Task: estimate the r2SCAN meta-GGA result for ordered ZrGa₀.₅Al₂.₅ [Pbam, no. 55].
Answer: reflectance dip wavelength 560 nm and reflectivity at the dip 44 %

Task: estimate the HSE06 hybrid DFT result for La2Nb2O5Se2 [I4/mmm].
Answer: size of the largest magnetic moment inside any niobium atomic sphere 0.34 Bohr magnetons and size of the largest magnetic moment inside any oxygen atomic sphere 0.10 Bohr magnetons

Task: estimate the r2SCAN meta-GGA result for RuRhPt₂ [Cm, no. 8].
Answer: σ_abs/V for a small spherical nanoparticle in water at λ = 400–700 nm 7.0 μm²/μm³ and σ_abs/V for a small spherical nanoparticle in water at λ = 700–1350 nm 1.3 μm²/μm³

Q: What does r2SCAN+U give for Sr₂CrTaO₆ [I4/m, no. 87]?
A: The average electron effective mass is 0.70 m_e.

Q: What does r2SCAN meta-GGA give for YPd2Au8 [C2/m]?
A: The density of states at the Fermi level with spin-orbit coupling is 0.38 per eV per atom.

Task: estimate the r2SCAN meta-GGA result for Fe₃Rh₃Si₂ [R3m, no. 160].
Answer: V/N 12.6 Å³/atom

Task: estimate the r2SCAN meta-GGA result for Ac2O(CN2)2 [C2/c].
Answer: m*_h,b 0.85 m_e, effective mass of holes at 5° to the ab-plane normal 2.8 m_e and hole eff. mass (5° from a) 10 m_e

Q: What does r2SCAN meta-GGA give for Ti3GeC [Cmcm]?
A: The zz component of the Ge electric-field-gradient tensor in its principal axis system is 8.08 ×10²¹ V/m², the quadrupole asymmetry parameter for germanium is 0.59, the modulus of the germanium nuclear quadrupole coupling e²Qq/h is 38.3 MHz, the position of the highest-frequency peak in the germanium NQR spectrum is 6.20 MHz, the zz component of the C electric-field-gradient tensor in its principal axis system is -0.11 ×10²¹ V/m² and the quadrupole asymmetry parameter for carbon is 0.31.

Q: What does r2SCAN+rVV10 give for Cs3VO3Se [P21/m]?
A: The zz component of the V electric-field-gradient tensor in its principal axis system is 5.95 ×10²¹ V/m², the quadrupole asymmetry parameter for vanadium is 0.05, the modulus of the vanadium nuclear quadrupole coupling e²Qq/h is 7.48 MHz, the position of the highest-frequency peak in the vanadium NQR spectrum is 1.60 MHz, the zz component of the Se electric-field-gradient tensor in its principal axis system is 10.5 ×10²¹ V/m² and the quadrupole asymmetry parameter for selenium is 0.06.

Q: What does r2SCAN+rVV10 give for ZnSeBr [P2/m, no. 10]?
A: The E_above_hull is 47 meV/atom, the E_coh is 2.69 eV per atom and the density is 4.76 g/cc.

Task: estimate the r2SCAN+rVV10 result for CsK2Ag2Cl7 [I4/mmm].
Answer: bare intraband plasma frequency ħω_p 2.47 eV, lowest principal unscreened plasma frequency 0.26 eV, lowest plasmon energy 1.89 eV, transparency window width above the plasmon energy 3.86 eV, opaque-surface solar absorptance α_sol 59 % and luminous transmittance T_lum for a 10 nm thin film 93 %

Task: estimate the r2SCAN meta-GGA result for Co6Ga5 [C2/m].
Answer: ⟨V_Bader⟩(Co) 12.0 Å^3 and ⟨V_Bader⟩(Ga) 13.1 Å^3